DFT results

We ran PBE0-D3(BJ) on a saddle from the learned potential OrbMol-v2 on the gas-phase silylation Cu(Me-amd) + Si2H6 → Cu(SiH3) + SiH3N(C(CH3)(NCH3))(CH3) (Me-amd: N,N'-dimethylacetamidinate) (remark: not checked against measurements; DFT didn't confirm this saddle) and found that its relative electronic energy ΔE of the singlet TS (separated reactants as zero) is -72.6 kJ/mol.
We ran r2SCAN-D4 on a saddle from the learned potential OrbMol-v2 on the insertion reaction IrH(CO)4 + SiH2 → Ir(SiH3)(CO)4 in the gas phase (remark: not checked against measurements; DFT didn't confirm this saddle) and found that its relative electronic energy ΔE of the singlet TS (separated reactants as zero) is -24.6 kJ/mol.
When the gas-phase oxidative addition CoCp(CO) + N2H4 → Co(NH2)2Cp(CO) is calculated with PBE0-D3(BJ) on a saddle from the learned potential OrbMol-v2 (remark: not checked against measurements; DFT didn't confirm this saddle), the relative electronic energy ΔE of the singlet TS (separated reactants as zero) is 132.9 kJ/mol.
When the gas-phase protolysis Ir(C2H4)2Cp + HCl → Ir(C2H4)2Cl + CpH is calculated with r2SCAN-D4 on a saddle from the learned potential OrbMol-v2 (remark: not checked against measurements; DFT didn't confirm this saddle), the relative electronic energy ΔE of the singlet TS (separated reactants as zero) is 74.6 kJ/mol.